Crystal & Space group & Case & Functional & Remark & Result \\
\hline
monoclinic HfO2 & P21/c & Li on Hf's site, net spin 1 μB at charge 0 and 0 μB at charge -1 & r2SCAN & such values missed their lab check & effective phonon frequency ħΩ for charge state 0 in the 0/-1 configuration coordinate diagram 26 meV; E(q = -1, Req of q = 0) − E(q = -1, Req of q = -1) 1.37 eV; SHR in charge state -1, from the geometry of charge state 0 41; effective phonon frequency ħΩ for charge state -1 in the 0/-1 configuration coordinate diagram 29 meV; PL FWHM (0 K, electron capture, initial charge 0) 0.56 eV \\
ZnGaInO4 & P2/m & substitutional S impurity at the O site, ordered cation arrangement, O site bonded to 3 In and 1 Zn at 2.12 Å on average, net magnetization 0 μB (q = +4), 1 μB (q = +3) & r2SCAN & it has rearranged away from the named sites; one charge is never the lowest (negative U); an unsure charge correction; one vibration describes it poorly; such values missed their lab check & effective phonon frequency ħΩ for charge state +4 in the +4/+3 configuration coordinate diagram 35 meV; effective phonon frequency ħΩ for charge state +3 in the +4/+3 configuration coordinate diagram 15 meV \\
bixbyite In2O3 & Ia-3 & substitutional S impurity at the O site, M_tot = 0 μ_B at q = +4, M_tot = 1 μ_B at q = +3, metastable state at q = +4 & DD-r2SCAN & the same atoms are lower as another defect; one charge is never the lowest (negative U); one vibration describes it poorly; such values missed their lab check & effective phonon frequency ħΩ for charge state +4 in the +4/+3 configuration coordinate diagram 46 meV; effective phonon frequency ħΩ for charge state +3 in the +4/+3 configuration coordinate diagram 26 meV \\
GaN & - & F interstitial, M_tot = 1 μ_B at q = 0, M_tot = 0 μ_B at q = -1 & HSE06 & one charge is never the lowest (negative U); such values missed their lab check & effective phonon frequency ħΩ for charge state 0 in the 0/-1 configuration coordinate diagram 20 meV; E(q = -1, Req of q = 0) − E(q = -1, Req of q = -1) 1.98 eV; SHR in charge state -1, from the geometry of charge state 0 47; effective phonon frequency ħΩ for charge state -1 in the 0/-1 configuration coordinate diagram 40 meV; PL FWHM (0 K, electron capture, initial charge 0) 0.38 eV \\
α-quartz SiO2 & P3221 & Fe on Si's site, net spin 3 μB at charge +1 and 4 μB at charge 0 & r2SCAN & such values missed their lab check & effective phonon frequency ħΩ for charge state +1 in the +1/0 configuration coordinate diagram 33 meV; E(q = 0, Req of q = +1) − E(q = 0, Req of q = 0) 1.06 eV; SHR in charge state 0, from the geometry of charge state +1 22; effective phonon frequency ħΩ for charge state 0 in the +1/0 configuration coordinate diagram 37 meV; PL FWHM (0 K, electron capture, initial charge +1) 0.63 eV \\
alpha-Al2O3 & R-3c & substitutional S impurity at the O site, M_tot = 1 μ_B at q = +3, M_tot = 0 μ_B at q = +2, metastable state at q = +3 & r2SCAN & one charge is never the lowest (negative U); one charge would lose its carrier to a band; such values missed their lab check & effective phonon frequency ħΩ for charge state +3 in the +3/+2 configuration coordinate diagram 35 meV; E(q = +2, Req of q = +3) − E(q = +2, Req of q = +2) 1.56 eV; SHR in charge state +2, from the geometry of charge state +3 30; effective phonon frequency ħΩ for charge state +2 in the +3/+2 configuration coordinate diagram 44 meV; PL FWHM (0 K, electron capture, initial charge +3) 0.77 eV \\
hexagonal La2O3 & P-3m1 & H interstitial, M_tot = 1 μ_B at q = 0, M_tot = 0 μ_B at q = -1, metastable state at q = 0 & r2SCAN & one charge is never the lowest (negative U); such values missed their lab check & effective phonon frequency ħΩ for charge state 0 in the 0/-1 configuration coordinate diagram 25 meV; E(q = -1, Req of q = 0) − E(q = -1, Req of q = -1) 1.16 eV; SHR in charge state -1, from the geometry of charge state 0 36; effective phonon frequency ħΩ for charge state -1 in the 0/-1 configuration coordinate diagram 27 meV; PL FWHM (0 K, electron capture, initial charge 0) 0.49 eV \\
monoclinic ZrO2 & P2_1/c & substitutional Rh impurity at the Zr site, M_tot = 3 μ_B at q = +2, M_tot = 2 μ_B at q = +1 & HSE06 & the same atoms are lower as another defect; such values missed their lab check & effective phonon frequency ħΩ for charge state +2 in the +2/+1 configuration coordinate diagram 33 meV; E(q = +1, Req of q = +2) − E(q = +1, Req of q = +1) 1.13 eV; SHR in charge state +1, from the geometry of charge state +2 27; effective phonon frequency ħΩ for charge state +1 in the +2/+1 configuration coordinate diagram 37 meV; PL FWHM (0 K, electron capture, initial charge +2) 0.49 eV \\
InP & - & substitutional Ga impurity at the P site, M_tot = 2 μ_B at q = +2, M_tot = 3 μ_B at q = +1 & r2SCAN & one charge is never the lowest (negative U); the same atoms are lower as another defect; the spin is unsure; one charge would lose its carrier to a band; such values missed their lab check & effective phonon frequency ħΩ for charge state +2 in the +2/+1 configuration coordinate diagram 8 meV; E(q = +1, Req of q = +2) − E(q = +1, Req of q = +1) 0.16 eV; SHR in charge state +1, from the geometry of charge state +2 9.4; effective phonon frequency ħΩ for charge state +1 in the +2/+1 configuration coordinate diagram 15 meV; PL FWHM (0 K, electron capture, initial charge +2) 0.15 eV \\
Si & - & Zn substitutional, M_tot = 2 μ_B at q = 0, M_tot = 1 μ_B at q = -1 & DD-r2SCAN & the spin is unsure; such values missed their lab check & effective phonon frequency ħΩ for charge state 0 in the 0/-1 configuration coordinate diagram 18 meV; E(q = -1, Req of q = 0) − E(q = -1, Req of q = -1) 0.12 eV; SHR in charge state -1, from the geometry of charge state 0 5.0; effective phonon frequency ħΩ for charge state -1 in the 0/-1 configuration coordinate diagram 24 meV \\
beta-Si3N4 & - & substitutional Sc impurity at the Si site, M_tot = 1 μ_B at q = 0, M_tot = 0 μ_B at q = -1 & HSE06 & such values missed their lab check & effective phonon frequency ħΩ for charge state 0 in the 0/-1 configuration coordinate diagram 57 meV; E(q = -1, Req of q = 0) − E(q = -1, Req of q = -1) 0.83 eV; SHR in charge state -1, from the geometry of charge state 0 11; effective phonon frequency ħΩ for charge state -1 in the 0/-1 configuration coordinate diagram 67 meV; PL FWHM (0 K, electron capture, initial charge 0) 0.63 eV \\